Computed values

- a-Al₂O₃ slab with 7.2 surface OH per nm², reaction Mo(CO)6 → Mo(CO)5* + CO at a full inhibitor layer of hexafluoroacetylacetone (enol) (bound by Hhfac + OH* → C5HO2F6* + H2O; 2.7 per nm²), less one molecule per cell,, 1.11 nm² supercell: r²SCAN+rVV10 (remark: not checked against measurements; an unconfirmed saddle; one patch of a glass that a learned potential made; the slab has a lower form) energy of the transition state with respect to the separated reactants 1.33 eV, surface reaction barrier starting from the adsorbed state 1.94 eV
- a-HfO₂ slab with 6.7 surface OH per nm², reaction O-[C6H11]* + HfCp(NMe2)3 → O-Hf(C5H5)(NMe2)2* + [C6H11]NMe2 (HfCp(NMe2)3 = (cyclopentadienyl)tris(dimethylamido)hafnium) at a full inhibitor layer of 3-hexyne (bound by hexyne + H* → C6H11*; 2.5 per nm²), 1.19 nm² supercell: rev-vdW-DF2//r²SCAN+rVV10 (remark: not checked against measurements; a higher saddle may lie on the way; an unconfirmed saddle; one patch of a glass that a learned potential made) energy of the transition state with respect to the separated reactants 1.79 eV, surface reaction barrier starting from the adsorbed state 2.48 eV
- a-SiO₂ slab with 4.1 surface OH per nm², reaction [C4H7O2]* + Ru(EtCp)2 → EtCp* + [C4H7O2]Ru(EtCp) (Ru(EtCp)2 = bis(ethylcyclopentadienyl)ruthenium) at a full inhibitor layer of butanoic acid (bound by nPrCOOH + OH* → C4H7O2* + H2O; 3.4 per nm²), 1.45 nm² supercell: optB88-vdW//r²SCAN+rVV10 (remark: not checked against measurements; a higher saddle may lie on the way; from a constrained structure, not a true saddle; one patch of a glass that a learned potential made; the slab has a lower form) energy of the transition state with respect to the separated reactants 2.71 eV, surface reaction barrier starting from the adsorbed state 3.88 eV
- TiN (100), bare, reaction [CH3O]* + Ru(tmm)(CO)3 → [CH3O]Ru(tmm)(CO)2* + CO (Ru(tmm)(CO)3 = tricarbonyl(trimethylenemethane)ruthenium) at a full inhibitor layer of trimethoxy(propyl)silane (bound by Si(nPr)(OMe)3 → SiC5H13O2* + CH3O*; 1.7 per nm²), 1.78 nm² supercell: rev-vdW-DF2//r²SCAN+rVV10 (remark: not checked against measurements; from a constrained structure, not a true saddle; the constraint may raise the top) energy of the transition state with respect to the separated reactants 2.06 eV
- amorphous Si₃N₄ film surface with NH₂ and NH site densities of 4.3 and 4.3 nm⁻², respectively, reaction N-H* + TiBr4 → N-TiBr3* + HBr, 1.16 nm² supercell: optB88-vdW//r²SCAN+rVV10 (remark: r2SCAN+rVV10 missed its lab check on barriers; its edge-sharing tetrahedra may be unusually reactive; one patch of a glass that a learned potential made; the saddle may be that of another motion; the slab has a lower form) energy of the transition state with respect to the separated reactants -0.59 eV
- bare Ru(0001) surface, reaction [C6H17N2Si]* + Ru(EtCp)(NC4H4) → EtCp* + [C6H17N2Si]Ru(NC4H4)* (Ru(EtCp)(NC4H4) = (ethylcyclopentadienyl)(pyrrolyl)ruthenium) at a full inhibitor layer of bis(dimethylamino)dimethylsilane (bound by SiMe2(NMe2)2 → SiC6H17N2* + ½ H2; 1.9 per nm²), 1.57 nm² supercell: optB88-vdW//r²SCAN+rVV10 (remark: not checked against measurements; from a constrained structure, not a true saddle) energy of the transition state with respect to the separated reactants 3.22 eV, surface reaction barrier starting from the adsorbed state 4.11 eV
- bare Cu(111) surface, reaction [CH3S]* + HfCp(NMe2)3 → NMe2* + [CH3S]Hf(C5H5)(NMe2)2 (HfCp(NMe2)3 = (cyclopentadienyl)tris(dimethylamido)hafnium) at a full inhibitor layer of methanethiol (bound by MeSH → CH3S* + ½ H2; 6.1 per nm²), less one molecule per cell,, 1.48 nm² supercell: rev-vdW-DF2//r²SCAN+rVV10 (remark: not checked against measurements) energy of the transition state with respect to the separated reactants 0.94 eV, surface reaction barrier starting from the adsorbed state 1.71 eV, reaction energy with the products still adsorbed, referenced to the separated reactants 0.52 eV, reaction energy from the separated reactants to the separated products 1.19 eV
- bare Mo(110) surface, reaction MoO2Cl2 → MoO2Cl* + Cl* at a full inhibitor layer of HCOOH (bound by HCOOH → CHO2* + ½ H2; 7.2 per nm²), 1.54 nm² supercell: r²SCAN+rVV10 (remark: not checked against measurements; the top may be a constrained point on the way into the layer) energy of the transition state with respect to the separated reactants 0.80 eV
- hydroxylated ZrO₂(1̄11) in the monoclinic phase, with 4.5 bridging OH/nm², reaction O-H* + Ru(tmm)(CO)3 → O-Ru(CO)3(tmm·H)* (Ru(tmm)(CO)3 = tricarbonyl(trimethylenemethane)ruthenium) at a full inhibitor layer of butylphosphonic acid (bound by BuPO3H2 + OH* → PC4H10O3* + H2O; 4.5 per nm²), less one molecule per cell,, 1.33 nm² supercell: rev-vdW-DF2//r²SCAN+rVV10 (remark: not checked against measurements; a higher saddle may lie on the way; from a constrained structure, not a true saddle; the reference layer relaxed to a lower form; the true top may be higher) energy of the transition state with respect to the separated reactants 2.89 eV, surface reaction barrier starting from the adsorbed state 3.35 eV, ΔETS, inhibited minus uninhibited surface, each at its best site 2.50 eV
- hydrogen-free a-SiOC containing 9 at.% carbon (Si₄₂C₁₀O₆₄ cell), reaction Si-C + H2O → Si-OH + H-C of one molecule with one Si-C bond, at one 1.98 Å bond picked for a low product, with the attacked Si bonded to 3 O and 1 C, and the leaving C to 4 Si at angles of 108°, 108° and 120° to the bond: rev-vdW-DF2 on r²SCAN+rVV10 geometries (remark: barely checked against measurements; the glass is a bond-switching model; probably about 0.2 eV too low, to judge by coupled cluster on molecules; the highest of 3 saddles; a higher saddle may lie on the way) energy of the activated complex relative to the free gas and the bare glass 0.80 eV
- bare C54-TiSi2(001), reaction HfCl4 → HfCl3* + Cl* at a full inhibitor layer of acetylacetone (enol) (bound by Hacac → C5H7O2* + H*; 2.6 per nm²), 1.57 nm² cell: r²SCAN+rVV10 (remark: not checked against measurements; an unconfirmed saddle; other bonds change too; the inhibitors move aside, over an unknown barrier; the slab has a lower form) energy of the transition state with respect to the separated reactants 0.34 eV, surface reaction barrier starting from the adsorbed state 0.89 eV, ΔETS, inhibited minus uninhibited surface, each at its best site 3.74 eV
- InGaZnO₄ (amorphous), reaction In-O + H2O → In-OH + H-O of one molecule with one In-O bond, one 2.13 Å bond, chosen for its low-lying saddle point, between the attacked In (bonded to 5 O) and the leaving O (bonded to 1 Ga and 2 In, at 94° and 120° to the bond): PBE0-D3(BJ) on r²SCAN+rVV10 geometries (remark: barely checked against measurements; a learned potential made the glass; probably about 0.2 eV too low, to judge by coupled cluster on molecules; the search is unsure in glasses with a metal; the attacked bond doesn't fully break) energy of the activated complex relative to the free gas and the bare glass 0.08 eV
- a-TiO₂ slab with 4.1 surface OH per nm², reaction MoCl5 → MoCl4* + Cl* at a full inhibitor layer of aniline (bound by aniline + OH* → C6H6N* + H2O; 2.7 per nm²), 1.46 nm² supercell: HSE06-D3(BJ)//r²SCAN+rVV10 (remark: not checked against measurements; its electronic state is in doubt; one patch of a glass that a learned potential made) energy of the transition state with respect to the separated reactants -1.13 eV, surface reaction barrier starting from the adsorbed state 0.56 eV, ΔETS, inhibited minus uninhibited surface, each at its best site 0.44 eV
- bare W(110) surface, reaction Hf(NMe2)4 → C8H23HfN4* + H* (by C-H scission; Hf(NMe2)4 = tetrakis(dimethylamido)hafnium) at a full inhibitor layer of CF3COOH (bound by CF3COOH → C2OF3* + O* + ½ H2; 3.4 per nm²), less one molecule per cell,, 1.48 nm² supercell: rev-vdW-DF2//r²SCAN+rVV10 (remark: not checked against measurements) energy of the transition state with respect to the separated reactants -1.03 eV, ΔETS, inhibited minus uninhibited surface, each at its best site 2.01 eV
- amorphous SiOCN containing 11 atomic percent hydrogen (modeled as Si₄₀O₄₀N₁₈C₁₀H₁₄), reaction Si-O + HF → Si-F + H-O of one molecule with one Si-O bond, one scissile bond of 1.63 Å selected for a low-lying transition state, with 4 O around the target Si and 2 Si around the leaving O, whose other bond is at 144° to it: r²SCAN+rVV10 (remark: barely checked against measurements; the glass is a bond-switching model; probably about 0.2 eV too low, to judge by coupled cluster on molecules) energy of the activated complex relative to the free gas and the bare glass 0.19 eV, reaction barrier measured from the molecule's most stable state beside the bond 0.79 eV
- hydroxylated (0001) surface of wurtzite ZnO with 5.6 bridging OH groups per nm², reaction O-H* + HfCl4 → O-HfCl3* + HCl, 1.08 nm² supercell: rev-vdW-DF2//r²SCAN+rVV10 (remark: r2SCAN+rVV10 missed its lab check on barriers; other bonds change too; the polar slab has an unscreened field) energy of the transition state with respect to the separated reactants -2.40 eV, largest Ea from a path minimum 1.36 eV